DFT results

Calculations on the (101) surface plane of TlThN (P4/nmm) with DFT (r2SCAN) yield a work function φ of 3.30 eV.
Calculations on the (120) surface plane of Ba₅In₂Bi₆ (Pbam) with r2SCAN+rVV10 yield a surface formation energy of 0.47 J m⁻².
With DFT (r2SCAN), we obtain for Mg4Pd7Ga6 (Im-3m) a computed Eg of 0.00 eV.
Calculations on the (01-12) surface plane of NaSr₂Ta₃O₉ (P-3m1) with DFT (r2SCAN) yield a surface formation energy of 1.30 J m⁻².
Calculations on Mg₁₁Cd₄SnTe₁₆ (I-42m) (temperature: 300) with PET-OMAD, anharmonic (SCPH), on a structure that the potential relaxed and DFT didn't yield a static frequency of the softest supercell mode at 300 K from SCPH with an MLIP of 18 cm⁻¹, a SCPH static frequency of the lowest cell-doubling phonon at 300 K with an MLIP of 18 cm⁻¹, a static frequency of the lowest Γ-point optical phonon, if polar, at 300 K from SCPH with a machine-learned potential of 27 cm⁻¹, an anharmonicity score σ^A with quantum zero-point fluctuations at 300 K from SCPH using an MLIP of 0.28, a MLIP-based SCPH lattice vibrational free energy at 300 K of -50.5 meV atom⁻¹ and a dynamical stabilization temperature (SCPH, machine-learned potential) of 0.0 K.
Calculations on Sr3Fe3NbSi2O14 (P321) with hybrid DFT (HSE06) yield a V/N of 13.4 Å3/atom.
Calculations on CsTmCdTe₃ (Cmcm) with hybrid DFT (HSE06) (remark: 4f moments left out) yield a net spin moment of 0.00 μB per atom.
Calculations on CaTi₃N₄ (Pm-3m) with RPA on RPBE's orbitals, for r2SCAN+rVV10's lowest face yield a surface formation energy calculated within the random-phase approximation (RPA) of 0.85 J m⁻².
With DFT (r2SCAN), we obtain for CuMg₂₆Se₂₇ (Fm-3m) a ρ of 4.27 g/cm³, a formation energy ΔEcp relative to the most competing phases of 30 meV atom⁻¹, a cohesive energy of 3.56 eV per atom and a DOS at EF of 0.11 per eV per atom.
With DFT (r2SCAN), we obtain for Sr₂Pd₂Pt₂P₃ (I-4m2) an incompressibility of 118 GPa.
Calculations on a V(O)× center in Y₅W₂O₁₂ (C2/m) (O-rich) with DFT (r2SCAN) yield an E_f of 5.47 eV.
Calculations on a C(Sb) center in CuAu-ordered InGaSb₂ (P-4m2) with the study of a defect (r2SCAN+rVV10, against HSE06's band edges) yield a ΔEf of the defect at midgap under optimal growth conditions for its formation of 2.43 eV.
With DFT (r2SCAN), we obtain for Ba2ZnWO6 (Fm-3m) an incompressibility of 142 GPa.
Calculations on interstitial B in HfTa2N (P4/nmm) with DFT (r2SCAN) yield a change in cell volume induced by one extra boron atom of 6.5 Å3 and a change in total magnetization of the cell upon insertion of one B atom of 0.00 Bohr magnetons.
Calculations on Ni₃Pt₂ (Cmmm) with DFT (r2SCAN) yield a ρ of 14.87 g/cm³, a formation energy ΔEcp relative to the most competing phases of 9 meV atom⁻¹, a cohesive energy of 5.17 eV per atom and a DOS at EF of 1.13 per eV per atom.
Calculations on the (010) surface plane of GaRuO₄ (Cmmm) with DFT (r2SCAN) yield a surface formation energy of 0.43 J m⁻².
With DFT (r2SCAN), we obtain for the (10-2) surface plane of Ti₃VMo (P2₁/m) a work function φ of 3.75 eV.
Calculations on Mg₃TiV₁₆O₃₆ (P1) with r2SCAN+U yield a ρ of 3.92 g/cm³ and a formation energy ΔEcp relative to the most competing phases of 89 meV atom⁻¹.
Calculations on Th₂Zn₂In (Cmmm) with DFT (r2SCAN) yield a computed Eg of 0.00 eV.
With DFT (r2SCAN), we obtain for Nb₃W (Fm-3m) a particle elongation (Gibbs–Wulff construction) of 1, a flatness of the Wulff construction of 1, a mean surface energy of the equilibrium morphology of 2.608 J m⁻², a nanoparticle formation energy (size 5 nm) of 0.333 eV per atom and an equilibrium morphology sphericity of 0.96.
With r2SCANh, we obtain for GaTi₇O₁₆ (Immm) a highest magnetic moment on any atom of 0.05 Bohr magnetons and a saturation magnetic polarisation Js of 0.02 T.
Calculations on a Cuᵢ center in K2NiF4-type Ca₂SiO₄ (I4/mmm) with the study of a defect (r2SCAN, against HSE06's band edges) yield a ΔEf of the defect at midgap under optimal growth conditions for its formation of 4.81 eV and a formation energy of interstitial Cu at mid-gap, referenced to elemental Cu of 4.81 eV.
Calculations on the (211) surface plane of Ba₃Bi₄O₁₂ (Im-3m) with DFT (r2SCAN) yield a surface formation energy of 0.81 J m⁻².
Calculations on zinc-blende BeO with derived from HSE06, and from the study of doping limits (r2SCAN, against HSE06's band edges) yield a separation of the n-type and p-type Fermi-level pinning energies of 6.59 eV.
Calculations on KNaO (P4/nmm) with DD-r2SCANH yield an energy by which the lowest direct gap exceeds the band gap with the DD-r2SCANH functional of 0.11 eV.
With DFT (r2SCAN), we obtain for a V(O)× center in Zr₃SnO₈ (P2) (O-rich) an E_f of 4.53 eV.
With r2SCAN+rVV10, we obtain for the (101) surface plane of Sr₂ZnGe₂O₇ (P-42₁m) a χ (semilocal DFT) of 2.54 eV and an E_vac − E_VBM (semilocal DFT) of 6.27 eV.
Calculations on La₂Cu₃Zn₂ (Cmcm) with r2SCAN+rVV10 yield a ρ of 7.29 g/cm³, a formation energy ΔEcp relative to the most competing phases of 33 meV atom⁻¹, a cohesive energy of 3.69 eV per atom and a DOS at EF of 0.63 per eV per atom.
Calculations on the (0001) surface of Bi6VO12 (R-3) with DFT (r2SCAN) (remark: perhaps lowered by a distortion) yield a surface formation energy of 0.19 J m⁻².
Calculations on beta-HfF₄ with DFT (r2SCAN) yield an incompressibility of 149 GPa.
With DFT (r2SCAN), we obtain for the (112) surface plane of SrZn₃Ga (I-4m2) a work function φ of 3.44 eV.
Calculations on a neutral Nb vacancy in Nb2V2C3 (C2/m) with r2SCAN with the RPA's correction yield a Nb vacancy formation energy with RPA correction of 5.32 eV.